Calculated properties

crystal & system & functional & remark & result \\
\hline
a-In–Ga–Zn–O with cation ratio In:Ga:Zn = 2:1:2 & O atom (bonded to 2 In, 1 Ga and 1 Zn; 3.35 Å from the defect) at interstitial H (charge -1; as a hydroxyl; nearest metals Ga at 2.3 Å, Ga at 2.5 Å, Ga at 2.6 Å, Zn at 2.6 Å and In at 2.6 Å) & LAK on r²SCAN geometries & such values missed their lab check; a learned potential made the glass; metals trap two of the electrons, and in HSE06 such forms are almost never as stable as charge +1; includes a lasting rearrangement of the glass & ¹⁷O quadrupole coupling constant (C_Q) -1.76 MHz \\
the gas-phase protolysis Ir(acac)(cod) + CH3CH(CH3)OH → Ir(CH3CH(CH3)O)(cod) + Hacac & Hacac: acetylacetone (enol), acac: acetylacetonate, cod: 1,5-cyclooctadiene & collision-limit rate theory on PBE0-D3(BJ)//ωB97X-D3(BJ) & the same calculation in ωB97M-V missed its lab check on rates; no saddle was found, and the real rate may be far lower & upper bound on log10(k$_∞$/cm³ molecule⁻¹ s⁻¹) at 100 °C -27.3; upper bound on log10(k$_∞$/cm³ molecule⁻¹ s⁻¹) at 200 °C -23.4; upper bound on log10(k$_∞$/cm³ molecule⁻¹ s⁻¹) at 300 °C -20.9; upper bound on log10(k$_∞$/cm³ molecule⁻¹ s⁻¹) at 400 °C -19.2 \\
a-In–Ga–Zn–O with cation ratio In:Ga:Zn = 1:2:1 & Ga atom (with a share of the trapped electrons; neighbours O at 1.85, 1.90 and 1.93 Å; nearest metal Ga at 2.48 Å; 1.8 Å from the defect) at an O vacancy (charge 0; the missing O was bonded to 1 In and 2 Ga; nearest metals Ga at 1.5 Å, Ga at 1.8 Å, In at 2.9 Å, In at 2.9 Å and Zn at 3.2 Å) & r²SCAN & such values missed their lab check; a learned potential made the glass & quadrupole interaction constant C_Q of the ⁷¹Ga nucleus -16.1 MHz; asymmetry parameter of the nuclear quadrupole interaction 0.73 \\
N-doped amorphous Ga-Zn-O (one N_O, Ga:Zn = 2:1) & - & DD-PBE0 & a learned potential made the glass; not checked against measurements, and a related check on crystals missed; a single hole may be bound too weakly & std. dev. of the charge-state transition level ε(+1/0) over sites 0.29 eV; std. dev. of the charge-state transition level ε(0/-1) over sites 0.39 eV; σ[ε(+1/0) − E$_V$] over sites 0.29 eV; σ[ε(0/-1) − E$_V$] over sites 0.48 eV \\